First-principles data

Q: What does HSE06 give for TlAlNAs in R3m?
A: The volume is 18.8 Å³ per atom.

Task: estimate the HSE06 result for NiZnSn₂O₆ in R3.
Answer: magnetic moment 0.20 μB per atom